Formula	Method	q(W) (Hirshfeld, product) [e]
homogeneous gas-phase addition reaction W((CH₃)₃CN)2(N(CH₃)₂)2 + H₂O → W((CH₃)₃CNH)((CH₃)₃CN)(N(CH₃)₂)2(OH)	ωB97X-D3(BJ)	0.69